NbPt4S4Se6 (space group P3m1)
functional: MGGAC
electronic density of states near the Fermi level (within about 0.4 eV): 0.185 states/eV per atom

Hf3TaSe7Te (space group P3m1)
functional: TM
electronic density of states near the Fermi level (within about 0.4 eV): 0.265 states/eV per atom

NiAgSn6 (space group P-3)
functional: DFT-LDA
electronic density of states near the Fermi level (within about 0.4 eV): 0.456 states/eV per atom

Mn4CoPd15 (space group P4/mmm), at the lattice parameters of Mn4CoNi15
functional: DFT (PBEsol)
electronic density of states near the Fermi level (within about 0.4 eV): 0.950 states/eV per atom
electron spin polarization in an energy window around EF: 17.64 %
maximum atom-resolved spin moment: 3.085 μB

Pd8SbP2 (space group C2/m), (100) plane strained biaxially by -0.75%
functional: BEEF-vdW
electronic density of states near the Fermi level (within about 0.4 eV): 0.386 states/eV per atom

Ga13C2 (space group R-3m)
functional: DFT (PBEsol)
electronic density of states near the Fermi level (within about 0.4 eV): 0.289 states/eV per atom
Hill-averaged shear modulus GH: 31.39 GPa
aggregate Young's modulus Y (VRH): 82.36 GPa
elastic constant C11: 112.4 GPa
elastic constant C12: 51.47 GPa
elastic constant C13: 48.84 GPa

VPd4Au3 (space group Fmmm), (001) plane strained biaxially by -1%
functional: DFT (r2SCAN)
remark: doubtful: the cells may be in different spin or electronic states, so their differences needn't come from the stated change
electronic density of states near the Fermi level (within about 0.4 eV): 0.674 states/eV per atom
maximum atom-resolved spin moment: 1.848 μB
strain energy: 1.382 meV/atom
mean in-plane stress (negative in compression): -1.393 GPa

TiHf2VO8 (space group C222), on the lattice of TiHf2NbO8
functional: SOGGA11
electronic density of states near the Fermi level (within about 0.4 eV): 0.307 states/eV per atom
electron spin polarization in an energy window around EF: 91.18 %
maximum atom-resolved spin moment: 0.922 μB

CrPtPdNi (space group P2/m), biaxially strained by +1.6% in the (010) plane, cell otherwise fixed
functional: DFT (PBEsol)
electronic density of states near the Fermi level (within about 0.4 eV): 1.296 states/eV per atom
maximum atom-resolved spin moment: 2.899 μB
strain energy: 10.09 meV/atom
mean in-plane stress (negative in compression): 7.294 GPa

Fe3GaC2 (space group P6_3/mmc)
functional: hybrid DFT (HSE06)
electronic density of states near the Fermi level (within about 0.4 eV): 0.253 states/eV per atom
electron spin polarization in an energy window around EF: 25.05 %
maximum atom-resolved spin moment: 2.405 μB

YFeCd5 (space group P4/mmm)
functional: hybrid DFT (HSE06)
remark: not the ground state
electronic density of states near the Fermi level (within about 0.4 eV): 0.490 states/eV per atom
maximum atom-resolved spin moment: 3.457 μB

Ag3CrF7 (space group Cm)
functional: DFT (PBEsol)
electronic density of states near the Fermi level (within about 0.4 eV): 0.440 states/eV per atom
electron spin polarization in an energy window around EF: 76.62 %
maximum atom-resolved spin moment: 1.906 μB

NbWRu2Ni4Si10 (space group C2), at 1.5 GPa
functional: DFT (PBEsol)
electronic density of states near the Fermi level (within about 0.4 eV): 0.288 states/eV per atom

Ni5AgCu4Bi2 (space group Cm), at the lattice parameters of Ni5AgCu4Sn2
functional: hybrid DFT (HSE06)
electronic density of states near the Fermi level (within about 0.4 eV): 0.341 states/eV per atom

GaSb (space group Pa-3), (111) plane strained biaxially by -1.6%
functional: MS1
electronic density of states near the Fermi level (within about 0.4 eV): 0.182 states/eV per atom

Mg2Ti3GaO8 (space group R-3m)
functional: DFT (PBEsol)
electronic density of states near the Fermi level (within about 0.4 eV): 0.458 states/eV per atom
electron spin polarization in an energy window around EF: 22.27 %
maximum atom-resolved spin moment: 0.541 μB